Simulation summary

GeSe, sheet by HISS → theoretical maximum gap around the Fermi energy 3.261 eV, theoretical energy gap between occupied and unoccupied states 3.261 eV
Na2YAgI6 [R3], neutral vacancy on the I sublattice (4-fold site), 30 atoms per supercell by RS-DDH → theoretical maximum gap around the Fermi energy 1.910 eV, theoretical energy gap between occupied and unoccupied states 1.880 eV, M_tot per cell 1 μ_B, maximum atom-resolved spin moment 0.268 μ_B
tetragonal GeS2 [I-42d], neutral Ge interstitial, 30 atoms per supercell by GW (G₀W₀@r2SCAN) → theoretical maximum gap around the Fermi energy 2.729 eV, theoretical energy gap between occupied and unoccupied states 2.729 eV [lab value: undoped GeS2 (amorphous): optical gap = 3.2 eV (298 K, approximate)]
MgCu2SiS4 [Pmn21], Ti substituting for Cu, 1 in 8 by optB88-vdW → theoretical maximum gap around the Fermi energy 1.251 eV, theoretical energy gap between occupied and unoccupied states 0.072 eV [lab value: undoped MgCu2SiS4 (orthorhombic, Pmn21): band gap = 3.2 eV]